{"formula": "an O vacancy with 2 N in place of 2 O beside it near the interface of Al2O3 on Al0.25Ga0.75N(0001)", "case": "0.8 Å into the amorphous Al2O3 from interface 1, the Ga face, (0001), of Al0.25Ga0.75N against Al2O3", "xc": "TASK", "remark": "one site in one model; the glass itself may hold the carrier; the same calculation in HSE06 missed its lab check", "thermodynamic charge transition level ε(+1/0) referenced to the Al0.25Ga0.75N valence band maximum [eV]": 0.75}
{"formula": "near-interface V_O, SiO2 on the polar faces of Al0.25Ga0.75N", "case": "2.7 Å into the amorphous SiO2 from interface 2, the N face, (000-1), of Al0.25Ga0.75N against SiO2, at a site bonded to 2 Si", "xc": "HSE", "remark": "one site in one model; one charge is only metastable; includes a wider rearrangement of the stack; not converged with the cell's size; this method missed its lab check", "thermodynamic charge transition level ε(+2/+1) referenced to the Al0.25Ga0.75N valence band maximum [eV]": 4.35, "CTL (+2/+1) depth below the Al0.25Ga0.75N CBM [eV]": -0.63, "defect level (+2/+1) above E_V of a-SiO2 [eV]": 5.20, "trap depth below the conduction band of amorphous SiO2, +2/+1 transition [eV]": 2.27}
{"formula": "an N vacancy with added Cl near the interface of Si3N4 on the polar faces of Al0.25Ga0.75N", "case": "1.2 Å into the amorphous Si3N4 from interface 1, the metal face, (0001), of Al0.25Ga0.75N against Si3N4", "xc": "TASK", "remark": "one site in one model; a metastable level in HSE06; includes a wider rearrangement of the stack; the same calculation in HSE06 missed its lab check", "thermodynamic charge transition level ε(+1/0) referenced to the Al0.25Ga0.75N valence band maximum [eV]": 2.45}